DFT results

rhombohedral scandium indium gallium oxide ScInGa2O6 (R3), (0001) in-plane biaxial strain of -1.5% by DFT (PBEsol) => volume per atom 10.7 Å³ per atom
tetragonal calcium ruthenium niobium oxide Ca2RuNbO6 (I4/m) by revPBE => volume per atom 12.3 Å³ per atom
Zr2As3NS12 (Pm) by PET-MAD-S 1.6 (machine-learned potential) => volume per atom 25.2 Å³ per atom
orthorhombic GeZrO3 (Pnma) by MACE-MPA-0 (machine-learned potential) => volume per atom 12.9 Å³ per atom